Simulation summary

crystal & symmetry & case & method & mean electron effective mass [electron masses] \\
\hline
AlIn$_{3}$Zn$_{4}$P$_{4}$Te$_{4}$ & R3m, No. 160 & carriers: both & HSE06 with spin-orbit coupling where it matters & 0.13 \\